{"formula": "orthorhombic NiPtO4", "sg": "Cmmm", "xc": "r2SCAN+U", "elastic stiffness C11 [GPa]": 445, "elastic stiffness C12 [GPa]": 46.8, "elastic stiffness C13 [GPa]": 103, "elastic stiffness C22 [GPa]": 248, "elastic stiffness C23 [GPa]": 138, "elastic stiffness C33 [GPa]": 446}
{"formula": "CsBeCrTe3", "sg": "Cmcm", "xc": "r2SCAN+rVV10", "net spin moment [Bohr magnetons per atom]": 0.5}
{"formula": "rhombohedral Mg4RhPd3", "sg": "R-3m", "xc": "DFT (r2SCAN)", "400–700 nm absorption cross section per volume of a sphere in water in the small-particle limit [μm²/μm³]": 23, "700–1350 nm absorption cross section per volume of a sphere in water in the small-particle limit [μm²/μm³]": 5.2}
{"formula": "monoclinic Bi6TiV2O16", "sg": "C2", "xc": "DFT (r2SCAN)", "CBM effective mass [m₀]": 1.90}